First-principles data

PBEsol run on MnRhCoGa (space group F-43m, no. 216), (110) face, 6.2 Å thick film finished: specific surface energy = 2.2 J/m2
vdW-DF2 run on Sr2O5I (space group C2, no. 5), (001) face, 5.6 Å thick film (remark: doubtful: it includes the strain energy of another functional's geometry) finished: specific surface energy = 0.6 J/m2
HSE12 run on V4MoPt5 (space group P4/mmm, no. 123), (110) face, 7.6 Å thick film (remark: doubtful: it includes the strain energy of another functional's geometry) finished: specific surface energy = 3.0 J/m2
r2SCAN run on TiNb3CN3 (space group R3m, no. 160), (11-20) face, 6.2 Å thick film finished: specific surface energy = 2.7 J/m2
PBEsol run on Ba9In4 (space group I4/m, no. 87), (101) face, 5.4 Å thick film finished: specific surface energy = 0.4 J/m2
PET-OMAD-S (machine-learned potential) run on Sr3AuIn3Ge2 (space group P-62m, no. 189), (10-10) face, 19.6 Å thick film finished: specific surface energy = 0.7 J/m2
r²SCAN+D3(BJ)-ATM run on Zr2Ti3Ge4 (space group P2_1/c, no. 14), (010) face, 13.8 Å thick film (remark: doubtful: it includes the strain energy of another functional's geometry) finished: specific surface energy = 2.4 J/m2
PBEsol run on LaZn4 (space group Cmcm, no. 63), (110) face, 21.3 Å thick film finished: specific surface energy = 1.1 J/m2
r2SCAN run on MgAg2GeSe4 (space group I-4, no. 82), (100) face, 14.8 Å thick film finished: specific surface energy = 0.5 J/m2
BEEF-vdW run on Ga4N3P (space group R3m, no. 160), (11-20) face, 6.7 Å thick film (remark: doubtful: it includes the strain energy of another functional's geometry) finished: specific surface energy = 0.8 J/m2
r²SCAN+SOC run on BaMgAg2In (space group I-4m2, no. 119), (100) face, 9.0 Å thick film (remark: doubtful: it includes the strain energy of another functional's geometry) finished: specific surface energy = 0.7 J/m2
HSE06 run on LaCrSe3 (space group Pnma, no. 62), (010) face, 5.9 Å thick film (remark: doubtful: it includes the strain energy of another functional's geometry) finished: specific surface energy = 0.8 J/m2
MACE-MPA-0 (machine-learned potential) run on CaLaSi2 (space group Cmcm, no. 63), (001) face, 6.6 Å thick film finished: specific surface energy = 0.9 J/m2
LDA run on Li2Cu2TiS4 (space group I-42m, no. 121), (001) face, 22.5 Å thick film (remark: doubtful: it includes the strain energy of another functional's geometry) finished: specific surface energy = 0.6 J/m2
r²SCAN+rVV10 run on La2ZnCrO6 (space group R-3, no. 148), (11-20) face, 11.1 Å thick film (remark: doubtful: it includes the strain energy of another functional's geometry) finished: specific surface energy = 1.2 J/m2
HSE06 run on FeAl5 (space group Pmma), (001) surface, 20.8 Å film (remark: doubtful: it includes the strain energy of another functional's geometry) finished: specific surface energy = 1.3 J/m2
HSE06 run on NaLiZnSe2 (space group C2/m, no. 12), (110) face, 3.8 Å thick film finished: specific surface energy = 0.3 J/m2
PBEsol run on TaNb2Mo3 (space group Cmm2, no. 35), (010) face, 11.4 Å thick film finished: specific surface energy = 2.8 J/m2
r2SCAN run on pyrite-type SiN2, (110) face, 4.7 Å thick film finished: specific surface energy = 4.8 J/m2
HSE06 run on BaPdAs (space group P-6m2, no. 187), (11-20) face, 10.8 Å thick film (remark: doubtful: it includes the strain energy of another functional's geometry) finished: specific surface energy = 0.8 J/m2
PBEsol run on Nb4SnSe8 (space group F-43m, no. 216), (001) face, 15.8 Å thick film finished: specific surface energy = 0.3 J/m2
PET-OMat-S (machine-learned potential) run on Zr2Mo3Ge4 (space group P2_1/c, no. 14), (010) face, 10.2 Å thick film finished: specific surface energy = 1.7 J/m2
MEAM (force field) run on MnFe7 (space group I4/mmm, no. 139), (100) face, 9.9 Å thick film finished: specific surface energy = 2.2 J/m2
PET-OMat-S (machine-learned potential) run on ordered CdS0.5Se0.5 (space group I4_1/amd, no. 141), (110) face, 7.8 Å thick film finished: specific surface energy = 0.4 J/m2
MACE-MPA-0 (machine-learned potential) run on BeHgS2 (space group R3m), (11-20) surface, 5.6 Å film finished: specific surface energy = 0.1 J/m2
PBEsol run on ordered PbSe0.75Te0.25 (space group Imm2, no. 44), (100) face, 12.4 Å thick film finished: specific surface energy = 0.2 J/m2
PBEsol run on Ta6Nb5 (space group C2/m), (100) surface, 17.6 Å film finished: specific surface energy = 2.8 J/m2
PBEsol run on MoRh3Zn2 (space group P4/mmm, no. 123), (110) face, 4.0 Å thick film finished: specific surface energy = 2.4 J/m2
WC run on RuNi2Cu2 (space group R-3m), (10-11) surface, 8.8 Å film (remark: doubtful: it includes the strain energy of another functional's geometry) finished: specific surface energy = 2.7 J/m2
r2SCAN run on MoFe2Pt3 (space group P4/mmm, no. 123), (110) face, 7.6 Å thick film finished: specific surface energy = 2.5 J/m2
BLYP run on ordered Li3As0.5Sb0.5 (space group P-6m2, no. 187), (11-20) face, 4.5 Å thick film (remark: doubtful: it includes the strain energy of another functional's geometry) finished: specific surface energy = 0.4 J/m2
LDA run on BaSrCdPBi (space group Cmc2_1, no. 36), (010) face, 17.0 Å thick film (remark: doubtful: it includes the strain energy of another functional's geometry) finished: specific surface energy = 0.9 J/m2